First-principles data

[HSE06 with spin-orbit coupling where it matters, at 300 K] Ca3CdO4 in Cmmm: m*_DOS,e (HSE06) = 0.36 m0
[HSE06 with spin-orbit coupling where it matters, at 300 K] calcite-type InBO3, carriers: electrons: m*_DOS,e (HSE06) = 0.46 m0
[HSE06 with spin-orbit coupling where it matters, at 300 K] Zn2SiO4-III: m*_DOS,e (HSE06) = 0.39 m0
[HSE06 with spin-orbit coupling where it matters, at 300 K] Ca7MgMn15BeP16 in P1, carriers: electrons (remark: without spin-orbit coupling): m*_DOS,e (HSE06) = 0.58 m0
[HSE06 with spin-orbit coupling where it matters, at 300 K] YAsO4 in P4/nbm: m*_DOS,e (HSE06) = 0.71 m0
[HSE06 with spin-orbit coupling where it matters, at 300 K] InPO4 in Pnma, carriers: electrons: m*_DOS,e (HSE06) = 0.46 m0
[HSE06 with spin-orbit coupling where it matters, at 300 K] Sn(SO4)2 in Pc, carriers: electrons: m*_DOS,e (HSE06) = 0.58 m0
[HSE06 with spin-orbit coupling where it matters, at 300 K] cristobalite-type BAsO4 in I-4: m*_DOS,e (HSE06) = 0.63 m0